Computed values

Task: estimate the optB88-vdW//rev-vdW-DF2 result for the splitting of Si3H8* into SiH3SiH2* and SiH3* on the Mo3Si(110) surface with silicon as the outermost layer (remark: not checked against measurements; an adsorbate has partly split).
Answer: reaction energy with each species adsorbed separately -0.89 eV

Task: estimate the r²SCAN+rVV10 result for the reaction H(g) → H(surface) on AlN(10-10) + 8.6 H/nm² (adsorbed on the bare surface) (0.93 nm² cell) (remark: not checked against measurements).
Answer: avg. reaction energy, zero to current coverage -3.23 eV

Q: What does optB88-vdW//rev-vdW-DF2 give for adsorbed SiH on the Si-terminated (111) surface of C54-phase TiSi2 at a preadsorbed Si coverage of 17.6 atoms nm⁻² (1.36 nm² cell) (remark: the same calculation in rev-vdW-DF2 missed its lab check on clean surfaces; the surface itself rearranges; the layer rearranges into a lower form than its reference; an adsorbed state may be short-lived; the layer has a lower arrangement that the search missed; the search may have missed a lower arrangement of the layer)?
A: The E_f (vs. SiH4(g), H2(g)) is -0.10 eV and the coverage-induced change in adsorption energy from the clean surface (positive if weaker) is -0.11 eV.

Task: estimate the r2SCAN result for interstitial C next to interstitial O in 4H-SiC in P63mc (4H polytype, charge 0, on the C site with 4 Si at 1.88 to 1.90 Å).
Answer: Bader atomic charge at a single C site (distance to defect centre: 1.0 Å) -0.94 e, Bader atomic charge at a single C site (distance to defect centre: 1.1 Å) -1.23 e, Bader atomic charge at a single Si site (distance to defect centre: 1.3 Å) 2.86 e, Bader atomic charge at a single Si site (distance to defect centre: 2.3 Å) 2.75 e, Bader charge on a single C atom at 2.6 Å from the defect centre, the lower of 2 distinct values there -2.79 e and net Bader charge of one carbon atom located 2.6 Å from the center of the defect, for the higher-valued of 2 kinds of site there -2.06 e

Task: estimate the r²SCAN+rVV10 result for a free-standing Hf0.5Zr0.5O2 slab (parent phase: polar orthorhombic Pca21, orientation: (100), cation layers: 6) (polar axis c, Hf and Zr in alternate planes, with 3 H2O taken up on each face per 26 Å² cell) (remark: this method missed its lab check).
Answer: surface energy γ (mean of both faces, relative to the crystal and free H2O at 0 K) -0.53 J/m² and [E(slab + n H2O) − E(bare slab) − n E(H2O)]/n -1.277 eV

Q: What does r²SCAN+rVV10 on rescaled rev-vdW-DF2 geometries give for Br in place of one Si atom 0.6 Å below the Si-terminated hexagonal MoSi2(10-11) surface (Br relaxes off the site) (remark: the same calculation in rev-vdW-DF2 missed its lab check on pure metals)?
A: The substitutional formation energy E_f (μ_Br from gaseous HBr minus 1/2 H2, μ_Si from bulk solid Si) is -0.50 eV and the segregation energy E_seg with respect to the same type of site at a depth of 4.5 Å (negative if this site is favoured) is -5.07 eV.

Q: What does rev-vdW-DF2 on r²SCAN+rVV10 geometries give for Cs adatom on a free-standing 1H-MoS2 monolayer containing a single top-layer S vacancy (remark: not checked against measurements)?
A: The energy barrier for penetration through the sheet from above, measured from the landing site is 11.53 eV and the E_b(bottom→top) through the sheet, referenced to the landing site is 11.17 eV.

Q: What does PBE0-D3(BJ)//ωB97X-D3(BJ) give for the gas-phase dissociative ionization e⁻ + ZrCl(OMe)2 → Zr(OMe)2 + Cl⁺ + 2 e⁻ (remark: not checked against measurements; a ground state's spin is unsure)?
A: The thermodynamic threshold energy at 0 K is 18.43 eV.